ordered Mo0.5W1.5Ta (P-3m1) by rev-vdW-DF2 (remark: doubtful: it includes the strain energy of another functional's geometry) -> E_f -0.1 eV atom⁻¹